r2SCAN gives the (100) surface of TlCuBiCl6 in C2 (10.4 Å film) a largest spin moment on one atom of 0.576 μB.
r2SCAN gives trigonal KCrOsO₆ in P312 (remark: not the ground state) a largest spin moment on one atom of 2.110 μB.
vdW-DF-C09 gives HfVBr6 in P-31m (remark: doubtful: the moment doesn't fit the electron count, so bands are partly filled on this k-mesh) a largest spin moment on one atom of 2.493 μB.
HSE06 predicts that a (1 0 0) slab of tetragonal FeIrPt₆ in I4/mmm (film 3.9 angstroms in thickness) (remark: doubtful: the result may have an error that comes from the set-up or the analysis) has a largest spin moment on one atom of 3.728 μB.